First-principles data

At the DD-PBE0 on HSE06 geometries level, a vacancy of B next to a vacancy of N in BN (F-43m) (charge -1, spin 1/2, about Cs symmetry, nucleus: B with 4 N at 1.51 to 1.59 Å, 1.51 Å from the atom with the most spin) shows an a_iso(¹¹B) of -17.8 MHz, an A_dip(¹¹B) (A∥ = A_iso + 2A_dip) of 2.59 MHz, a CQ(¹¹B) of 0.48 MHz and a ∫(ρ↑ − ρ↓) dV over the atom's Voronoi cell of -0.007 electrons.